Compound  System  Functional  Remark  Oxygen 1s ionisation energy referred to the adsorbate-free surface's vacuum level after calibration against a single measured line [eV]  ΔEB(O 1s) relative to the substrate line [eV]
low-cristobalite SiO2 (101) facet terminated by single silanols at 4.9/nm²  surface O atom (bonded to H and Si, and to Al of the adsorbate; donating an H bond to Cl; 0.2 Å above the adsorbate-free surface's top heavy atom; one of 2 alike) beside reacted Al2Cl6 (split into 2 × AlCl3 (on O)), coverage = 0.61/nm2  PBEsol ΔSCF on r2SCAN+rVV10 geometries  its lab check passed, but had no case like this; other products may be lower  539.45  1.51
hydroxylated α-Al2O3(0001) surface with 15.3 bridging OH groups per nm²  surface O atom (bonded to H and 2 Al, and to Hf of the adsorbate; donating 2 H bonds to O; level with the adsorbate-free surface's top heavy atom; O-Al 1.85 to 2.06 Å, O-adsorbate Hf 2.30 Å) beside the adsorbed product of the step O-HfCl3* + H2O → O-HfCl2(OH)* + HCl (earlier: HfCl4 binds at O-H and loses Cl as HCl), coverage = 0.73/nm2  HSE06 ΔSCF on r2SCAN+rVV10 geometries  its lab check passed, but had no case like this; the product may have lower forms  535.88  1.72
OH-terminated m-HfO2(-111) (terminal OH: 2.3 nm⁻², bridging OH: 2.3 nm⁻²)  O atom (bonded to C, and to Hf of the surface) of intact adsorbed acetic acid, coverage = 0.76/nm2  PBEsol ΔSCF on r2SCAN+rVV10 geometries  its lab check passed, but had no case like this; at best metastable, as a reacted form is lower  537.46  2.11